Simulation summary

| compound | space group | system | functional | remark | density of states N(E) averaged over approximately E$_F$ ± 0.2 eV [states/eV per atom] | DOS spin polarization near E$_F$ [%] |
|---|---|---|---|---|---|---|
| CeZn$_5$ | P6/mmm | +2.4% biaxial strain in the (11-20) plane | DFT-LDA | doubtful | 1.231 | 56.15 |